Computed values

We ran HSE12 on a neutral potassium self-interstitial in KNaTiF6 (P312) (27 atoms/cell) and found that its theoretical max. energy gap near E_F is 5.912 eV, its theoretical gap between the highest occupied and lowest unoccupied levels is 0.419 eV, its total spin magnetic moment of the cell is 1 μ_B and its maximum atom-resolved spin moment is 0.315 μ_B.

When a neutral tantalum monovacancy in Ti6Ta2Mo (P-3) (27 atoms/cell) is calculated with HSE, the DOS within ~0.4 eV of E_F is 0.750 states/eV per atom.

When TiNi3Si4 (Pmc2_1) is calculated with TM, the DOS within ~0.4 eV of E_F is 0.433 states/eV per atom.

When scandium at the chromium position in chromium gallium carbide MAX phase (P6_3/mmc) (substitution level 1/16) is calculated with GGA-PBEsol (remark: doubtful: the cells may be in different spin or electronic states, so their differences needn't come from the stated change), the ΔE_sub is -0.5 eV.

When silicon at the arsenic position (next to 1 Ca, 3 Y and 2 Zr) in CaY2ZrAs4 (P2/m) (substitution level 1/16) is calculated with r²SCAN+D3(BJ)-ATM, the DOS within ~0.4 eV of E_F is 0.216 states/eV per atom.

When PtTa2S4Se2 (C2/m) is calculated with DFT-LDA (remark: doubtful: it includes the strain energy of another functional's geometry), the formation energy from the elements is -0.9 eV per atom.

When silicon at the arsenic position (site 5 of 6) in In7AlAs8 (Pmm2) (dopant: Si, 12.5%) is calculated with r²SCAN, the unit cell dimension a is 4.251 Å, the unit cell dimension b is 8.429 Å, the lattice parameter c is 12.32 Å, the ⟨d_NN⟩ (dopant site, 4-fold coordination) is 2.617 Å and the relative variation of the volume per atom is -0.432 %.

We ran PET-OMat-S (machine-learned potential) on a (010)-oriented lanthanum indium oxide surface (P2_1/m) (thickness t = 8.2 Å) and found that its γ_surf is 0.8 J m-2.

When Hf2Ru (P4/mmm) is calculated with GGA-PBEsol, the average volume per atom is 18 Å^3/atom.

When a (110)-oriented TaNiAl2 surface (P4/mmm) (thickness t = 10.0 Å) is calculated with vdW-DF-C09, the DOS within ~0.2 eV of E_F is 0.475 states/eV per atom.

We ran RPA@r²SCAN on Al4Te3S (Pm-3m) and found that its formation energy from the elements is -0.3 eV per atom.

When a sheet of NbW2S3Te3 (Cm) (2 layers) is calculated with rev-vdW-DF2, the DOS within ~0.2 eV of E_F is 0.422 states/eV per atom.

We ran HSE on tungsten at the hafnium position (8-fold site) in Hf5In3 (P6_3/mcm) (substitution level 1/20) and found that its DOS within ~0.4 eV of E_F is 0.546 states/eV per atom.

When Mn substituting for Co (6-fold site) in Co2Al5 (P63/mmc) (1 in 8) is calculated with AM05, the DOS within ~0.4 eV of E_F is 0.404 states/eV per atom, the spin polarization P close to the Fermi level is -9.34 %, the total spin magnetic moment of the cell is 1.256 μ_B and the maximum atom-resolved spin moment is 0.943 μ_B.

When a neutral titanium monovacancy (next to 4 C and 2 O) in Ti4C3O (Cmmm) (32 atoms/cell) is calculated with HSE, the DOS within ~0.4 eV of E_F is 0.203 states/eV per atom.

We ran optPBE-vdW on thallium trichlorostannate (R3c) and found that its theoretical max. energy gap near E_F is 2.842 eV and its theoretical gap between the highest occupied and lowest unoccupied levels is 2.842 eV.

When a (010)-oriented AgGa2Al3 surface (C2/m) (thickness t = 8.7 Å) is calculated with r²SCAN (remark: doubtful), the DOS within ~0.2 eV of E_F is 0.340 states/eV per atom.

When Fr2NbBr6 (Fm-3m) is calculated with GGA-PBEsol, the DOS within ~0.2 eV of E_F is 1.135 states/eV per atom, the VRH shear modulus G is 5.97 GPa, the aggregate Young's modulus Y (VRH) is 15.24 GPa, the stiffness matrix element C11 is 17.05 GPa, the stiffness matrix element C12 is 8.45 GPa and the stiffness matrix element C44 is 7.45 GPa.

When platinum at the vanadium position (site 3 of 4) in SrV4O10 (P-1) (substitution level 1/8) is calculated with GGA-PBEsol, the total spin magnetic moment of the cell is 3 μ_B and the maximum atom-resolved spin moment is 0.466 μ_B.

When a film with its surfaces parallel to the (101) planes of Sc2O (about 12 Å thick, with lutetium in place of the outermost scandium) is calculated with MS-B86bl, the DOS within ~0.2 eV of E_F is 0.844 states/eV per atom.

When a neutral silver monovacancy in Ba2AgZn4Ge3 (P-4m2) (relative to the pure elements, supercell of 40 atoms) is calculated with r²SCAN, the ΔE_f is 0.0 eV.

When uranium trisilicide (Pm-3m) is calculated with GGA-PBEsol, the DOS within ~0.4 eV of E_F is 0.822 states/eV per atom.

When a (10-10)-oriented Ti2Al surface (P-62m) (thickness t = 17.3 Å) is calculated with r²SCAN+D3(BJ)-ATM, the DOS within ~0.2 eV of E_F is 0.647 states/eV per atom.

When a 2D sheet of NbPtS2Se2 (Pm) (number of layers: 2) is calculated with rVV10 (remark: doubtful), the work function Φ is 5.3 eV.